Simulation summary

## marcasite-type FeSe₂ in Pnnm, no. 58, at 4 GPa
r²SCAN results
bulk modulus: 145 GPa
expt.: FeSe2 (marcasite type (ferroselite), Pnnm): bulk modulus = 114.1 GPa (single crystal, 298 K, third-order Birch-Murnaghan fit, pressure derivative fixed at 4.6, X-ray diffraction under pressure)

## lithium gallium sulfide LiGaS₂ in I4̄2d, no. 122
HSE results
formation energy: -1.16 eV/atom

## Ni2Ge in P-62m
r²SCAN results
resistivity from phonons at 300 K (in the basal plane): 19.83 μΩ cm
resistivity from phonons at 300 K (along c): 13.09 μΩ cm
electron-phonon coupling constant λ: 0.242
electrons' mean free path at 300 K: 9.890 nm

## SrCaBr2 in R-3m, +3% uniaxial strain along [1-100], other dimensions held
r²SCAN results
mean distance to the nearest neighbour: 3.095 Å
shortest distance from Br to its first shell of neighbours: 3.052 Å
longest distance from Br to its first shell of neighbours: 3.224 Å

## MoSi2-type Au₂Al, under biaxial strain of -0.5% in the (001) plane
r²SCAN results
lowest optical phonon at the zone centre (negative if imaginary): 86.27 cm⁻¹

## cadmium tin selenide Cd₅Sn₃Se₈ in R3̄m, no. 166, under biaxial strain of +1.5% in the (0001) plane
DFT-LDA results
volume: 23.7 Å³/atom

## Na4ZnSb2 in R-3m
r²SCAN results
volume: 32.1 Å³/atom

## lanthanum nickel phosphide LaNi₂P₂ in I4/mmm, no. 139, at 2.5 GPa
r²SCAN results
resistivity times mean free path, ρλ (along c): 12.69 10⁻¹⁶ Ω m²